{"compound": "a-Si4N2O5", "system": "nitrogen-site carbon (C(N))", "method": "HSE06", "remark": "this method missed its lab check in oxides; a learned potential made the glass; HSE06 spreads holes too much in silica", "σ[ε_vert(+1→0) − E_VBM] over sites [eV]": 0.57, "σ[ε_vert(0→-1) − E_VBM] over sites [eV]": 0.45, "σ[ε_vert(-1→0) − E_VBM] over sites [eV]": 0.48}
{"compound": "a-SiO2", "system": "silicon-site silver (Ag(Si))", "method": "HSE06", "remark": "this method missed its lab check; a learned potential made the glass; HSE06 spreads holes too much in silica", "σ[ε_vert(0→-1) − E_VBM] over sites [eV]": 0.56}